CCSD(T)//ωB97X-D3(BJ) predicts that the removal of CO from gaseous InH3(CO) to leave InH3 (remark: not checked against measurements) has an energy required to break the bond at T = 0 K of 0.23 eV.
r²SCAN+rVV10 on rescaled PBEsol geometries predicts that the step along [0-11] (that of faces tilted towards (100)) on the (211) surface of Mo [Im-3m] (unreconstructed, one layer high, from the vicinal (411) surface with terraces 4.5 Å wide) (remark: such dipoles came out smaller than the few measured ones) has a step dipole moment per repeat unit (positive when it reduces the work function) of 0.156 D.
PBEsol on rescaled r²SCAN geometries predicts that a free-standing 0.19 nm thick (0001) film of Pd2Si [P-62m] (1 atomic layer, both faces Pd/Si-terminated and cut 1.75 Å above the next Pd/Si layer) (remark: not checked against measurements) has an E − E_bulk per atom (0 K, μ of excess atoms set to that of diamond-cubic Si) of 1.517 eV atom⁻¹ and an excess energy normalized by nominal surface area (T = 0 K, extra atoms referred to diamond-phase Si) of 1.69 J/m².
r²SCAN gives a Ga atom (bonded to 4 O; to 5 O without the defect; 2.99 Å from the defect) at an O vacancy holding two H (charge +2; as one H on metal and a hydroxyl; the missing O was bonded to 3 Ga; nearest metals Ga at 1.6 Å, Ga at 2.0 Å, Ga at 2.7 Å, Ga at 3.4 Å and Ga at 3.4 Å) in non-crystalline Ga-Zn oxide of metal composition Ga:Zn = 2:1 (remark: not checked against measurements; a learned potential made the glass; includes a lasting rearrangement of the glass; without the cell's charged background, about 0.2 eV higher per unit of positive charge; with the core hole its sign may differ) an initial-state gallium 1s core-electron binding energy minus its mean value in the film without defects of 0.09 eV and a Ga 1s binding energy shift in the initial-state approximation, relative to the same atom without the defect of 0.05 eV.